Computed values

With AM05, we obtain for SrCaCd₄Sb₄ (space group C2/m, monoclinic) a mixing energy relative to CaCd₂Sb₂ and SrCd₂Sb₂ in the P-3m1 structure of 3.559 meV atom⁻¹.